{"compound": "free-standing (111) slab of polar orthorhombic (Pca21) Hf₀.₅Zr₀.₅O₂ with 5 cation layers", "system": "polar c axis, alternating Hf and Zr planes, 4 O adsorbed as peroxide on each surface per 45 Å² cell", "method": "r²SCAN+rVV10", "remark": "not checked against measurements", "projection of the mid-slab polar displacement onto its bulk direction, normalized by the bulk magnitude [%]": 72, "magnitude of the in-plane cation–anion polar displacement at the film center [Å]": 0.210, "polar displacement of cations relative to anions at the film center, toward the positive surface [Å]": 0.057}